Calculated properties

According to rev-vdW-DF2, Ti8C5 (R-3m) has a nearest-neighbour C-C distance of 3.032 angstrom, a nearest C–Ti separation of 2.099 angstrom and a nearest-neighbour Ti-Ti distance of 2.895 angstrom.